First-principles data

- H₂Se on clean Rh(111), adsorbed as the whole molecule, 1.01 per square nanometre: RPBE (remark: the same calculation in r2SCAN+rVV10 missed its lab check; at best metastable, as a reacted form is lower in r2SCAN+rVV10) adsorption energy (negative if bound) -0.55 eV
- gas-phase reaction Al(CH3CH(CH2)CH3)3 → Al(CH3CH(CH2)CH3)2(CH3CHCH2) + CH3: RPBE//PBE0-D3(BJ) (remark: not checked against measurements) reaction enthalpy at 298 K 269.2 kJ/mol
- gaseous RhCp2, name: bis(cyclopentadienyl)rhodium: B2GP-PLYP-D3(BJ)//ωB97X-D3(BJ) (remark: not checked against measurements) vertical ionization energy 4.68 eV, adiabatic ionization energy 4.51 eV, adiabatic electron affinity 0.05 eV, anion vertical detachment energy 0.71 eV
- ZB gallium arsenide, arsenic-site tin, net charge -1 e: r2SCAN + T-matrix (remark: not checked against measurements; the defect's scattering is probably a little low; a weak resonance can come from the cell's size) resonant phonon-scattering frequency 1.9 THz
- HfO₂ in the tetragonal P42/nmc phase with 3.12% indium and 3.12% niobium substitution on the cation sublattice, zero pressure, one Hf₃₀InNbO₆₄ SQS: r2SCAN+rVV10 (remark: not checked against measurements) mean optical permittivity 4.79
- the gas-phase ligand exchange Ni(CH2CHCH2)Cp + Al(CH3)2Cl → NiCpCl + Al(CH2CHCH2)(CH3)2: collision-limit rate theory on ωB97M-V//ωB97X-D3(BJ) (remark: not checked against measurements; no saddle was found, and the real rate may be far lower; one step's saddle wasn't found in DFT; needs a change of spin, so may be far slower) log10 of an upper bound on the reaction probability per collision (100 °C, triplet path, high-pressure limit) -10.6, log10 of an upper bound on the reaction probability per collision (200 °C, triplet path, high-pressure limit) -8.2, log10 of an upper bound on the reaction probability per collision (300 °C, triplet path, high-pressure limit) -6.6, log10 of an upper bound on the reaction probability per collision (400 °C, triplet path, high-pressure limit) -5.5
- gas-phase reaction Ga(NEtMe) → Ga + NEtMe: a collision-limit estimate on r2SCAN-D4//PBE0-D3(BJ) (remark: not checked against measurements) log10 of an upper bound on the high-pressure rate constant in s⁻¹ (200 °C) -15.2, log10 of an upper bound on the high-pressure rate constant in s⁻¹ (300 °C) -9.6, log10 of an upper bound on the high-pressure rate constant in s⁻¹ (400 °C) -5.7
- In-Ga-Zn oxide (amorphous, 2:3:1 metal atomic ratio), O atom (bonded to 2 In and 1 Ga at 1.77 to 2.09 Å), no defects, quench #2: DFT (r2SCAN) (remark: such values missed their lab check; a learned potential made the glass) quadrupole coupling C_Q of ¹⁷O 4.17 MHz, field-gradient asymmetry η 0.49
- Al₅Mo (space group R3̄c, #167), stoichiometric composition: PBEsol + transition-state theory with r2SCAN vibrations (remark: the same calculation in r2SCAN missed its lab check on diffusion in compounds; a lower path may exist) Arrhenius activation energy at 300 °C of the net-transport (not tracer) diffusivity of Al (along c) 1.54 eV, log10 of the net-transport (not tracer) diffusivity of Al in cm²/s at 100 °C (along c) -22.5, log10 of the net-transport (not tracer) diffusivity of Al in cm²/s at 300 °C (along c) -15.2, log10 of the net-transport (not tracer) diffusivity of Al in cm²/s at 400 °C (along c) -13.2
- bare (0001) face of ruthenium, H2O adsorbed on a full inhibitor layer of trimethoxy(propyl)silane (bound by Si(nPr)(OMe)3 → SiC6H15O3* + ½ H2; 1.9 per nm²), A = 1.57 nm² per cell: r2SCAN+rVV10 (remark: this method missed its lab check on layers' densities and losses) molecular adsorption energy (negative if bound) -0.46 eV
- amorphous In-Ga-Zn oxide (In:Ga:Zn = 1:3:2), O atom (bonded to 2 Ga and 1 Zn at 1.84 to 1.96 Å), defect-free, quenched sample 1: HSE06 on r2SCAN geometries (remark: such values missed their lab check; a learned potential made the glass; the sign means little, as η is near 1) quadrupole coupling C_Q of ¹⁷O -2.62 MHz
- In-Ga-Zn oxide (amorphous, 4:1:1 metal atomic ratio), O atom (neighbours In at 2.06 Å (which has 5 O), In at 2.07 Å (6 O), In at 2.12 Å (5 O), Zn at 2.48 Å (5 O)), defect-free, melt-quenched sample 4, broadened by 1 eV, energy scale aligned to the experimental peak of ZnO: r2SCAN with half a core hole (remark: such values missed their lab check; a learned potential made the glass) onset of the O K-edge absorption (where the cross-section reaches 0.25 Mb) 531.26 eV, centroid of the O K-edge absorption (over 528 to 548 eV) 538.34 eV, peak energy of the O K-edge absorption (1st of 3 peaks) 533.5 eV, peak energy of the O K-edge absorption (2nd of 3 peaks) 537.8 eV, peak energy of the O K-edge absorption (3rd of 3 peaks) 540.0 eV
- gas-phase dissociative electron attachment e⁻ + GaH(OEt) → GaH⁻ + OEt: CCSD(T)//ωB97X-D3(BJ) (remark: not checked against measurements; a structure keeps a stray imaginary mode) thermochemical threshold energy at 0 K 2.24 eV
- Lu_Al at the 180° domain wall parallel to (101̄0) in hexagonal wurtzite AlN, IDB* (zigzag) domain wall, total defect charge q = 0, one per 93 Å² of wall area, no bowing or kinks during wall motion: r2SCAN+rVV10 (remark: not checked against measurements) barrier for the wall to step through the defect (easier direction) 3.210 eV, barrier for the wall to step through the defect (harder direction) 3.313 eV, highest overall climb for the wall to pass the defect (easier direction) 3.286 eV, highest overall climb for the wall to pass the defect (harder direction) 3.313 eV, barrier for the same area of wall without the defect 3.109 eV
- oxygen vacancy near the interface of (0001)-oriented GaN with Al₂O₃, 1.1 Å into amorphous Al₂O₃ from interface 2 (N face, (0001̄), of GaN), site bonded to 3 Al: TASK (remark: one site in one model; the defect moves or rebonds away from this site; the same calculation in HSE06 missed its lab check) effective correlation energy U (charge 0) 2.76 eV
- cleavage of the GeClI–I bond in gas-phase GeClI₂: PBE0-D3(BJ)//ωB97X-D3(BJ) (remark: not checked against measurements) bond dissociation energy at 0 K 1.09 eV
- interstitial H in amorphous Ga-Zn oxide (Ga:Zn = 1:5), 150-atom sample no. 1, Fermi level at the conduction band minimum, against ½H2: DD-PBE0 (remark: a learned potential made the glass; not checked against measurements; includes a lasting rearrangement of the glass) formation energy at the most stable site (charge -1, as a hydroxyl beside two trapped electrons) -0.61 eV
- isolated system of one neutral oxygen atom and one neutral argon atom, putative electronic ground state: scalar-relativistic r2SCAN highest occupied orbital energy (1.4 Å apart) -6.48 eV, highest occupied orbital energy (1.5 Å apart) -6.58 eV, highest occupied orbital energy (1.6 Å apart) -6.67 eV, highest occupied orbital energy (1.8 Å apart) -6.92 eV, highest occupied orbital energy (2 Å apart) -7.15 eV, highest occupied orbital energy (2.2 Å apart) -7.40 eV
- Yb-doped tetragonal (P42/nmc) HfO₂ with Yb on 12.5% of cation sites and compensating vacancies on 3.12% of O sites, zero pressure, one Hf₂₈Yb₄O₆₂ SQS: DFT (r2SCAN) (remark: not checked against measurements; the tetragonal cell is distorted, and is tetragonal only on average; the cell is held, and may deform if free; nearer to cubic than to tetragonal) mean optical permittivity 4.62
- fcc iridium (space group Fm3̄m, #225), cobalt–vacancy pair (Co_Ir–Vac_Ir), ground-state configuration along the migration path: DFT (r2SCAN) (remark: the same calculation in PBEsol missed its lab check) relaxation volume -7.4 Å³
- β-Si₃N₄(0001) (NH₂: 6.0 nm⁻², NH: 6.0 nm⁻²), band of the antisymmetric C-H stretch of CH3 bonded to Si (4 modes per cell) at the reacting site after the step N-H* + SiMe3(NMe2) → N-SiMe2(NMe2)* + CH4, in-plane cell area of 1.5 nm²: r2SCAN+rVV10 (remark: such values missed their lab check in r2SCAN+rVV10; the product may have lower forms) harmonic wavenumber of the band's lowest mode 3078 cm-1, harmonic wavenumber of the band's highest mode 3094 cm-1
- silicon (space group Fd3̄m, #227), interstitial Pt atom at an intrinsic stacking fault (ISF) on (111), charge state 0, relative to its most stable bulk site: PBEsol on rescaled r2SCAN geometries (VASP) (remark: not checked against measurements) site energy (0.0 Å from the fault's middle, beside 6 Si) -0.378 eV
- a free-standing (001) film of 4 cation layers cut from polar orthorhombic (Pca21) Hf0.5Zr0.5O2, polar axis c, Hf and Zr in alternate planes, in-plane lattice relaxed, with areas as cut, bare, faces named by its polarization as cut: HSE06 on r2SCAN+rVV10 geometries (remark: not checked against measurements; the film left that phase as it relaxed, and what it became depends on the search; the k-mesh can miss a band edge) ionisation energy (polarization's positive face) 9.20 eV, ionisation energy (polarization's negative face) 9.20 eV, electron affinity (polarization's positive face) 3.13 eV, electron affinity (polarization's negative face) 3.13 eV, theoretical band gap (counting any surface states) 6.08 eV
- fully strained (unrelaxed in-plane) epitaxial Au layer on Hf(0001): r2SCAN+rVV10 (remark: this method missed its lab check on wetting; the slab's magnetism may be an artefact) energy per atom to add monolayer 1 from the unstrained bulk metal (negative if it wets) -0.98 eV, energy per atom to add monolayer 2 from the unstrained bulk metal 0.10 eV, energy per atom to add monolayer 3 from the unstrained bulk metal 0.24 eV, change in surface energy from the first monolayer, against the bulk metal -1.79 J/m², binding energy per atom of the first monolayer against free atoms (positive if bound) 4.80 eV, energy per atom to bury the first monolayer under the substrate's top layer 0.63 eV